optB88-vdW//rev-vdW-DF2 gives the reaction Si2H6* → 2 SiH3* on Si-terminated NiSi2(111) precovered with 5.2 CH2CHCH2 per nm² (1.15 nm² cell) (remark: not checked against measurements; the surface itself rearranges; the layer rearranges into a lower form than its reference; the layer has a lower arrangement that the search missed; the search may have missed a lower arrangement of the layer) a surface reaction energy ΔE, each adsorbate in its own cell of 0.23 eV.
TASK gives a polar-face SiO2/4H-SiC structure with one C atom near the interface replaced by O (4.2 Å into the 4H-SiC from interface 1, the Si face, (0001), of 4H-SiC against SiO2) (remark: one site in one model; the same calculation in HSE06 missed its lab check) a thermodynamic transition level ε(+2/+1) relative to the 4H-SiC valence band maximum of 1.71 eV and a thermodynamic transition level ε(+1/0) relative to the 4H-SiC valence band maximum of 2.16 eV.